Compound & Space group & System & Theory & Remark & Workfunction [eV] \\
\hline
HfZrCN (1 0 0) surface & I-4m2 & 11.5 Å thick & r2SCAN & doubtful & 2.73 \\
BaPd2Ag4 (1 0 0) surface & I4/mmm & 3.5 Å thick & r2SCAN & - & 4.58 \\